Q: What does rVV10 give for LaH$_2$I (P$\bar{3}$m1)?
A: The bulk modulus is 35 GPa.

Q: What does PET-OMat-S (machine-learned potential) give for Fe$_2$Pt$_4$Ni$_3$ (C2/m)?
A: The bulk modulus is 204 GPa.

Q: What does PET-OMAD-S (machine-learned potential) give for Zr$_2$InN (Cmcm)?
A: The bulk modulus is 128 GPa.

Task: estimate the MACE-MPA-0 (machine-learned potential) result for Hf4Pd2Ag3Au3 (I4mm).
Answer: bulk modulus 153 GPa

Task: estimate the PET-OMat-S (machine-learned potential) result for RuRhNi$_2$Cu$_8$ (I4/mmm).
Answer: bulk modulus 170 GPa

Q: What does PBEsol give for SrCa$_4$Mg (P4/mmm)?
A: The bulk modulus is 18 GPa.

Task: estimate the PET-OMAD-S (machine-learned potential) result for RuRh$_2$Pt (I$\bar{4}$m2).
Answer: bulk modulus 300 GPa

Task: estimate the rVV10 result for VPt$_2$SSe$_5$ (Cm).
Answer: bulk modulus 45 GPa

Task: estimate the PBEsol result for RbSiH3 (P21/m).
Answer: bulk modulus 12 GPa

Task: estimate the rVV10 result for Hf4SSeTe6 (Pm).
Answer: bulk modulus 34 GPa

Task: estimate the PBEsol result for Sr2CaPdAl3Ge2 (Amm2).
Answer: bulk modulus 63 GPa

Task: estimate the PBEsol result for In$_3$PSb$_2$ (Cm).
Answer: bulk modulus 48 GPa